GFN1-xTB (tight binding) run on omega-phase Ti finished: ΔE vs. HCP = 153.9 meV/atom